Crystal  Space group  Functional  Bulk modulus K [GPa]
HgCdTe2  P-4m2  GGA-PBEsol  42
ZrOTe  P213  MACE-MPA-0 (machine-learned potential)  130